Computed values

Within HSE06, SrLa2Si6ON10 (P4bm, No. 100) is found to have a calculated least direct gap of 4.26 eV.
Within HSE06, ZrTi3O8 (P2, No. 3) is found to have a calculated least direct gap of 4.40 eV, a calculated band gap with spin-orbit coupling of 4.40 eV, a density of 4.71 g/cm³ and an energy above competing phases of 42 meV/atom.
Within HSE06, Al2(CN2)3 (R-3c) is found to have a calculated least direct gap of 4.20 eV.
Within HSE06, HgO (P41, No. 76) is found to have a calculated least direct gap of 2.94 eV.
Tl2Hg4AlCl9 (P1, No. 1) was studied in HSEsol, where its calculated least direct gap equals 3.89 eV, its calculated band gap with spin-orbit coupling equals 3.65 eV, its density equals 5.07 g/cm³ and its energy above competing phases equals 45 meV/atom.
YSiHBrF3 (Pm) was studied in HSE06, where its calculated least direct gap equals 3.72 eV and its calculated band gap with spin-orbit coupling equals 3.72 eV.
Within HSE06, Ba3CaCe4As8 (R-3m, No. 166) is found to have a calculated least direct gap of 0.97 eV.
Within r²SCAN, MgGa2SiN4 (R-3, No. 148) is found to have a calculated least direct gap of 2.69 eV.